First-principles data

crystal	space group	case	functional	remark	conduction band minimum below the vacuum level [eV]	expt.
Si2N2O	-	thin (110)-oriented layer, thickness ~14 Å, Sb replacing the outermost N atoms	revPBE+D3	-	4.14	-
BiSb	R3m	(11-20) surface, 9.0 Å film	PBEsol+D3(BJ)	-	4.13	-
monoclinic lead zinc sulfide (PbZnS2)	Cm, #8	(010) facet, d_slab = 7.6 Å	PBE0@PBE	doubtful: the cells may differ in a second way, such as a distortion that only some of them made, so their differences needn't come from the stated change	2.60	-
wurtzite ZnO	P63mc	(10-10) surface, 11.4 Å film	DFT (PBE)	-	4.90	electron affinity 4.6 eV (single crystal, (10-10) face, sputtered and annealed, extrapolated to time zero after annealing, ARUPS)
monoclinic ordered In0.25Ga0.75P	Cm, #8	(010) facet, d_slab = 3.9 Å	DFT (PBEsol)	-	3.77	-
orthorhombic indium iodide (InI)	Cmcm, #63	(001) facet, d_slab = 7.0 Å	DFT-LDA	-	3.67	-
Hf3SeS5	P31m	sheet, 1 layer	DFT-LDA	-	5.40	-
HfZrO4	Pc	(010) surface, 15.7 Å film	DFT (PBEsol)	-	3.55	-
barium chloride (BaCl2)	-	thin (110)-oriented layer, thickness ~10 Å, Sr replacing the outermost Ba atoms	PBEsol+D3(BJ)	-	1.87	-
tetragonal copper aluminum telluride (CuAlTe2)	I-42d, #122	(110) facet, d_slab = 10.8 Å	MS2	-	4.10	-
aragonite-type PbCO3	-	(010) facet, d_slab = 5.2 Å	SCAN	-	2.87	-
trigonal H2Cd2O2BrCl	P3m1, #156	(11-20) facet, d_slab = 9.2 Å	r2SCAN meta-GGA	-	3.86	-